- Ti4SnC2P (space group P-6m2, No. 187), (11-20) surface plane, 7.9 Å thick film: r²SCAN+D3(BJ)-ATM D(E) averaged from about 0.2 eV below to about 0.2 eV above EF 0.428 states/eV per atom
- La4Ga3Al (space group Pmm2): PBEsol volume 26.8 A^3/atom
- Nb2CoAl3, (10-10)-oriented film, ≈13-Å-thick layer with the outermost Al substituted by Ti, indices in the ordered crystal's lattice basis: PBEsol D(E) averaged from about 0.2 eV below to about 0.2 eV above EF 0.555 states/eV per atom
- Ga3Al3SbP2As3 (space group Cm, No. 8): PBEsol volume 22.8 A^3/atom
- MoPt2 (space group Immm, No. 71), (100) surface plane, 5.5 Å thick film: PET-MAD-S 1.6 (machine-learned potential) surface energy σ 2.49 J m-2
- NbPdSi (space group P-62m, No. 189), (10-10) surface plane, 3.7 Å thick film: HSE12s (remark: doubtful: it includes the strain energy of another functional's geometry) surface energy σ 2.13 J m-2
- Li4CaSb2 (space group R-3m, No. 166): r2SCAN hole effective mass (harmonic mean over directions) 0.297 m0
- SnPtSe4 (space group C2/m): HSE12s+SOC calculated largest energy gap near the Fermi level 0.914 eV, calculated energy separation between the highest filled and lowest empty states 0.914 eV
- Pb3Cd5S6Te2 (space group Cm, No. 8), neutral vacant Pb site (next to 1 S and 3 Te), 32-atom supercell, referenced to the pure elements: r²SCAN+SOC (remark: doubtful: it includes the strain energy of another functional's geometry) ΔEf 1.26 eV
- MgCrO3 (space group R-3, No. 148), (0001) surface plane, 9.1 Å thick film: MACE-MPA-0 (machine-learned potential) surface energy σ 0.88 J m-2
- Hf2TiPt9 (space group P4/mmm, No. 123): LDA D(E) averaged from about 0.4 eV below to about 0.4 eV above EF 0.436 states/eV per atom
- MgHgZn4Te6 (space group P3m1, No. 156): PET-OMAD-S (machine-learned potential) compression modulus 44 GPa
- PdAu3In3Sn3 (space group P3m1, No. 156): PBEsol ΔEf -0.28 eV atom⁻¹
- γ-gallium(II) selenide, Re-for-Ga substitution (site 2 of 2), doped with 25% rhenium: r²SCAN+rVV10 unit cell dimension a 3.695 angstrom, unit-cell edge length c 24.16 angstrom, average bond length at the dopant site (4 nearest neighbors) 2.418 angstrom, volumetric strain based on volume per atom -2.925 %
- Pd3AuSn2Sb6 (space group R-3, No. 148), Cd-for-Pd substitution, substituted fraction x = 1/6: r²SCAN+rVV10+SOC D(E) averaged from about 0.4 eV below to about 0.4 eV above EF 0.436 states/eV per atom
- Zr2ZnO (space group Cmcm, No. 63): MACE-MPA-0 (machine-learned potential) compression modulus 143 GPa
- NbMoN2 (space group P-31m, No. 162): PBEsol D(E) averaged from about 0.4 eV below to about 0.4 eV above EF 0.418 states/eV per atom, shear modulus (VRH average) 192.2 GPa, Young's modulus (Voigt–Reuss–Hill average) 488.5 GPa, highest zone-center phonon frequency of the computed cell 604.6 cm^-1, Poisson's ratio νH in the Hill approximation 0.271, longitudinal sound velocity vl (polycrystalline) 8.320 km/s
- BaTiV2O8 (space group P-3m1, No. 164), Br-for-O substitution (1-fold site), substituted fraction x = 1/24: r²SCAN+D3(BJ)-ATM calculated largest energy gap near the Fermi level 2.453 eV
- Mg7Sn (space group I4/mmm, No. 139), In-for-Sn substitution, substituted fraction x = 1/9: LDA D(E) averaged from about 0.4 eV below to about 0.4 eV above EF 0.397 states/eV per atom
- InSnI3 (space group R-3, No. 148), neutral vacant In site, 30-atom supercell, referenced to the pure elements: LDA (remark: doubtful: it relaxed to a cell whose proportions differ from the given one's by over 8%) ΔEf 0.84 eV
- plutonium(III) oxybromide (space group P4/nmm, No. 129), (100) surface plane, 8.1 Å thick film: HSE06 (remark: doubtful: it includes the strain energy of another functional's geometry) surface energy σ 0.46 J m-2
- HfNbAu (space group P4/nmm, No. 129), Zr-for-Hf substitution, substituted fraction x = 1/8: r2SCAN unit cell dimension a 3.452 angstrom, unit-cell edge length c 9.481 angstrom, average bond length at the dopant site (14 nearest neighbors) 3.112 angstrom, volumetric strain based on volume per atom 0.290 %
- neptunium (space group Pnma, No. 62), (001) surface plane, 8.3 Å thick film: PBEsol D(E) averaged from about 0.2 eV below to about 0.2 eV above EF 2.809 states/eV per atom
- infinite-layer CaCuO2, S-for-O substitution, substituted fraction x = 1/16: SevenNet-0 (machine-learned potential) ΔE_sub 2.42 eV